PtBiSe (Pmn2₁, #31) by PET-MAD-S 1.6 (machine-learned potential) -> lowest zone-center optical phonon frequency (negative if imaginary) 53.49 cm⁻¹
Ca2N2Cl (C2/c) by PET-MAD-S 1.6 (machine-learned potential) -> Voigt–Reuss–Hill shear modulus 28.62 GPa, Hill Young's modulus EH 72.16 GPa, Poisson's ratio νH in the Hill approximation 0.261, longitudinal acoustic velocity (polycrystalline average) 5.622 km/s, transverse wave speed cT in a polycrystalline solid 3.199 km/s, θD^el 411.3 K